Hf1 O11 Sr4 Ti3 (space group Pm, #6) / SevenNet-0 (machine-learned potential) / energy of mixing ΔE$_{mix}$ (reference states: Sr$_4$Ti$_4$O$_{11}$ and Sr$_4$Hf$_4$O$_{11}$, both in space group Pmm2): -8.427 meV/atom